Computed values

rVV10 predicts that C7H5Br2NO2 (#2) (remark: doubtful) has a conduction-band effective mass of 5.51 m₀. HSE06 hybrid DFT predicts that Ga4N2PAs (#156) (P3m1-ordered, unlike-pair fraction 40%) has a computed energy gap of 0.00 eV. HSE06 hybrid DFT gives Sr2AuAsO6 (C2/m) (+1.5% biaxial strain in the (010) plane) a conduction-band effective mass of 2.69 m₀. r2SCAN meta-GGA gives Rh3Te2 (#155) a ΔH_f of -0.25 eV per atom. r2SCAN meta-GGA predicts that WMoRu5Ag (#38) ((001) in-plane biaxial strain of +0.8%) has a first-shell Ru bond distance (max.) of 2.838 Å and a strain along the (001) plane normal of -0.655 %. HSE06 hybrid DFT gives GaAl2P2As (#156) a ΔH_f of -0.63 eV per atom. DSH gives InGa5Al2As8 (#5) (at a pressure of 1.5 GPa) a computed energy gap of 1.78 eV. PET-OMat-S (machine-learned potential) predicts that CoGe (#191) has a modulus of rigidity (Hill average) of 93.45 GPa, an E_VRH of 234.2 GPa, a stiffness matrix element C11 of 282.3 GPa, a stiffness matrix element C12 of 94.26 GPa, a stiffness matrix element C13 of 87.64 GPa and a stiffness matrix element C33 of 322.6 GPa. SevenNet-0 (machine-learned potential) gives Cd8Se3Te5 (#156) a ΔH_f of -0.53 eV per atom. r2SCAN meta-GGA predicts that ScBi3Ru2O9 (#12) has an a-axis length of 16.87 Å, a unit-cell parameter b of 5.817 Å, a lattice parameter c of 4.028 Å, a crystal density of 8.584 g/cm^3, a mean nearest-neighbor separation of 2.073 Å and a conventional unit-cell parameter β of 94.66 deg. PET-OMat-S (machine-learned potential) gives CrPd2Rh (P4/mmm) a modulus of rigidity (Hill average) of 89.20 GPa, an E_VRH of 225.6 GPa, a stiffness matrix element C11 of 234.7 GPa, a stiffness matrix element C12 of 122.9 GPa, a stiffness matrix element C13 of 119.7 GPa and a stiffness matrix element C33 of 242.0 GPa. r2SCAN meta-GGA gives Ca3Al3Sn2VO14 (#150) (remark: doubtful) a hole effective mass (harmonic mean over directions) of 1.924 m₀. PBEsol+SOC gives PuSi3 (#221) (remark: not the ground state; doubtful) a computed energy gap of 0.00 eV. SevenNet-l3i5 (machine-learned potential) gives Sc6O (#162) ((0001) in-plane biaxial strain of -3.6%) a V/N of 19.7 Å^3/atom. r2SCAN+SOC predicts that La3AsS3 (#11) has a computed energy gap of 0.58 eV. DFT (PBEsol) predicts that CdCN2 (I-42d) has an incompressibility of 51 GPa.